DFT results

transition-state theory on r2SCAN+rVV10 predicts that the reaction [C2H5O]* + Hf(MeCp)2Me(OMe) → Me* + [C2H5O]Hf(MeCp)2(OMe) (Hf(MeCp)2Me(OMe) = methoxo(methyl)bis(methylcyclopentadienyl)hafnium) at a full inhibitor layer of ethanol (bound by EtOH → C2H5O* + ½ H2; 6.7 per nm²) on bare tungsten(110) (1.48 nm² supercell, gas pressure 10 Pa) (remark: not checked against measurements; a higher saddle may lie on the way; an inhibitor lifts off the surface, over an unknown barrier; from a constrained structure, not a true saddle; includes a rearrangement of the surface; the top may be a constrained point on the way into the layer; with estimated vibrations) has a log10 of the prefactor of the reaction from the adsorbed state in s⁻¹ (250 °C) of 9.7 and a log10 of the rate constant of the reaction from the adsorbed state in s⁻¹ (250 °C) of -18.3.
rev-vdW-DF2 predicts that SiClI₂* on Si-terminated CoSi₂(111) has a net Bader charge on the adsorbate of -0.12 e, a work function change on adsorption (one adsorbate per 1.12 nm²) of 0.09 eV and a highest harmonic wavenumber of the adsorbate of 462 cm-1.